First-principles data

Within DFT (PBEsol), Pt10NiPd (P2/m) is found to have a magnetization M of 0.05 μB/atom.

CeGa (Cmcm) (-1% biaxial strain in the (001) plane) was studied in DFT (PBEsol), where its magnetization M equals 0.45 μB/atom.

LaMn2Sn2 (I4/mmm, tetragonal) was studied in SCAN+rVV10, where its magnetization M equals 0.00 μB/atom.

Within DFT (PBEsol), Co6Ag (C2/m, monoclinic) is found to have a magnetization M of 1.40 μB/atom.

Co2Ni2Cu3 (Imm2) (-1.5% uniaxial strain along [001]) was studied in hybrid DFT (HSE06), where its magnetization M equals 0.79 μB/atom.

Within HISS, Mn6Te5S (R3, rhombohedral) (+1.6% strain along [11-20], no Poisson relaxation) is found to have a magnetization M of 0.00 μB/atom.

Within DFT (r2SCAN), Ti5Fe4Ir (P4/mmm) (remark: doubtful) is found to have a magnetization M of 0.17 μB/atom.

Within optB88-vdW, MnBr2 (P4/nbm, tetragonal) is found to have a magnetization M of 0.00 μB/atom.

MnFePt2Ni4 (Pmm2, orthorhombic) (+1.6% biaxial strain parallel to (001)) was studied in BEEF-vdW, where its magnetization M equals 1.23 μB/atom.

YFeB (P4/nmm, tetragonal) (under an applied pressure of 4 GPa) was studied in DFT (PBEsol), where its magnetization M equals 0.27 μB/atom.

CaYCo (Cmcm, orthorhombic) (FM state) was studied in DFT (PBEsol), where its magnetization M equals 0.04 μB/atom.

Within MS0, ReNiSn (P-43m) is found to have a magnetization M of 0.13 μB/atom.